Simulation summary

wurtzite ZnO with Ca on 25% of the cation sites, stress-free, one quasi-random Zn36Ca12O48 cell | r²SCAN+rVV10 | mean Born effective charge of Zn, ⊥ c 2.05 e | mean Z*∥(Zn), parallel to c 2.05 e | mean Born effective charge of Ca, ⊥ c 2.25 e | mean Z*∥(Ca), parallel to c 2.35 e | mean Born effective charge of O, ⊥ c -2.10 e | mean Z*∥(O), parallel to c -2.13 e
wurtzite-type ZnO with magnesium substituted on 16.7% of the cation sites, (0001) film, εxx = εyy = +1%, single SQS cell (Zn40Mg8O48) | r²SCAN+rVV10 | mean Born effective charge of Zn, ⊥ c 2.06 e | mean Z*∥(Zn), parallel to c 2.09 e | mean Born effective charge of Mg, ⊥ c 1.90 e | mean Z*∥(Mg), parallel to c 1.99 e | mean Born effective charge of O, ⊥ c -2.04 e | mean Z*∥(O), parallel to c -2.08 e
wurtzite ZnO with Ga on 4.17% of the cation sites and compensating vacancies on 2.08% of the cation sites, stress-free, one quasi-random Zn45Ga2O48 cell | r²SCAN+rVV10 | mean Born effective charge of Zn, ⊥ c 2.08 e | mean Z*∥(Zn), parallel to c 2.13 e | mean Born effective charge of Ga, ⊥ c 2.76 e | mean Z*∥(Ga), parallel to c 2.83 e | mean Born effective charge of O, ⊥ c -2.07 e | mean Z*∥(O), parallel to c -2.11 e
wurtzite ZnO co-doped with Na (16.7% of cation sites) and Al (16.7% of cation sites), zero stress, one Zn32Na8Al8O48 special quasirandom structure (SQS) | r²SCAN+rVV10 | mean Born effective charge of Zn, ⊥ c 2.01 e | mean Z*∥(Zn), parallel to c 2.07 e | mean Born effective charge of Na, ⊥ c 0.99 e | mean Z*∥(Na), parallel to c 1.04 e | mean Born effective charge of Al, ⊥ c 2.65 e | mean Z*∥(Al), parallel to c 2.70 e
wurtzite-type ZnO with beryllium substituted on 25% of the cation sites, (0001) film, εxx = εyy = -2%, single SQS cell (Zn36Be12O48) | r²SCAN+rVV10 | mean Born effective charge of Zn, ⊥ c 2.01 e | mean Z*∥(Zn), parallel to c 2.11 e | mean Born effective charge of Be, ⊥ c 1.92 e | mean Z*∥(Be), parallel to c 1.97 e | mean Born effective charge of O, ⊥ c -1.99 e | mean Z*∥(O), parallel to c -2.08 e
wurtzite ZnO, (0001) film at +3% biaxial strain | r²SCAN+rVV10 | mean Born effective charge of Zn, ⊥ c 2.13 e | mean Z*∥(Zn), parallel to c 2.13 e | mean Born effective charge of O, ⊥ c -2.13 e | mean Z*∥(O), parallel to c -2.13 e
wurtzite ZnO with Li on 25% of the cation sites and Sc on 25% of the cation sites, stress-free, one quasi-random Zn24Li12Sc12O48 cell | r²SCAN+rVV10 | mean Born effective charge of Zn, ⊥ c 2.02 e | mean Z*∥(Zn), parallel to c 2.18 e | mean Born effective charge of Li, ⊥ c 1.03 e | mean Z*∥(Li), parallel to c 1.07 e | mean Born effective charge of Sc, ⊥ c 3.19 e | mean Z*∥(Sc), parallel to c 3.60 e
wurtzite-type ZnO with calcium substituted on 8.33% of the cation sites, (0001) film, εxx = εyy = 0%, single SQS cell (Zn44Ca4O48) | r²SCAN+rVV10 | mean Born effective charge of Zn, ⊥ c 2.07 e | mean Z*∥(Zn), parallel to c 2.11 e | mean Born effective charge of Ca, ⊥ c 2.28 e | mean Z*∥(Ca), parallel to c 2.36 e | mean Born effective charge of O, ⊥ c -2.09 e | mean Z*∥(O), parallel to c -2.13 e
wurtzite ZnO with 2.08% uncompensated vacancies on the oxygen sublattice, variable-cell relaxation to zero stress, Zn48O47 supercell | r²SCAN+rVV10 | mean Born effective charge of Zn, ⊥ c 2.07 e | mean Z*∥(Zn), parallel to c 2.12 e | mean Born effective charge of O, ⊥ c -2.11 e | mean Z*∥(O), parallel to c -2.17 e
wurtzite Zn0.67Mg0.33O with uncompensated vacancies on 2.08% of the O sites, stress-free, one quasi-random Zn32Mg16O47 cell | r²SCAN+rVV10 | mean Born effective charge of Zn, ⊥ c 1.98 e | mean Z*∥(Zn), parallel to c 2.04 e | mean Born effective charge of Mg, ⊥ c 1.90 e | mean Z*∥(Mg), parallel to c 1.98 e | mean Born effective charge of O, ⊥ c -2.00 e | mean Z*∥(O), parallel to c -2.06 e
O-deficient, Zn-doped monoclinic Hf0.5Zr0.5O2 (P21/c), 3.12% of cation sites holding Zn and 1.56% of O sites empty for charge neutrality, zero stress, one Zr16Hf15ZnO63 special quasirandom structure (SQS) | r²SCAN+rVV10 | average transverse effective charge Z*T of Zn 2.45 e | average transverse effective charge Z*T of Hf 5.16 e | average transverse effective charge Z*T of Zr 5.23 e | average transverse effective charge Z*T of O -2.60 e
polar Pca2₁ Hf0.5Zr0.5O2 containing Zn on 3.12% of cation sites together with compensating O-site vacancies on 1.56% of O sites, (001) film, εxx = εyy = -2%, single SQS cell (Zr16Hf15ZnO63) | r²SCAN+rVV10 | average transverse effective charge Z*T of Zn 2.42 e | average transverse effective charge Z*T of Hf 5.23 e | average transverse effective charge Z*T of Zr 5.32 e | average transverse effective charge Z*T of O -2.63 e
wurtzite ZnO co-doped with Na (8.33% of cation sites) and Y (8.33% of cation sites), zero stress, one Zn40Na4Y4O48 special quasirandom structure (SQS) | r²SCAN+rVV10 | mean Born effective charge of Zn, ⊥ c 2.06 e | mean Z*∥(Zn), parallel to c 2.09 e | mean Born effective charge of Na, ⊥ c 1.01 e | mean Z*∥(Na), parallel to c 1.08 e | mean Born effective charge of Y, ⊥ c 3.41 e | mean Z*∥(Y), parallel to c 3.61 e
wurtzite ZnO co-doped with Na (4.17% of cation sites) and B (4.17% of cation sites), zero stress, one Zn44Na2B2O48 special quasirandom structure (SQS) | r²SCAN+rVV10 | mean Born effective charge of Zn, ⊥ c 2.07 e | mean Z*∥(Zn), parallel to c 2.12 e | mean Born effective charge of Na, ⊥ c 1.01 e | mean Z*∥(Na), parallel to c 1.06 e | mean Born effective charge of B, ⊥ c 2.67 e | mean Z*∥(B), parallel to c 2.57 e
wurtzite ZnO with 4.17% uncompensated vacancies on the oxygen sublattice, variable-cell relaxation to zero stress, Zn48O46 supercell | r²SCAN+rVV10 | mean Born effective charge of Zn, ⊥ c 2.05 e | mean Z*∥(Zn), parallel to c 2.10 e | mean Born effective charge of O, ⊥ c -2.14 e | mean Z*∥(O), parallel to c -2.19 e
wurtzite ZnO co-doped with Li (4.17% of cation sites) and Al (4.17% of cation sites), zero stress, one Zn44Li2Al2O48 special quasirandom structure (SQS) | r²SCAN+rVV10 | mean Born effective charge of Zn, ⊥ c 2.07 e | mean Z*∥(Zn), parallel to c 2.12 e | mean Born effective charge of Li, ⊥ c 1.03 e | mean Z*∥(Li), parallel to c 1.08 e | mean Born effective charge of Al, ⊥ c 2.65 e | mean Z*∥(Al), parallel to c 2.68 e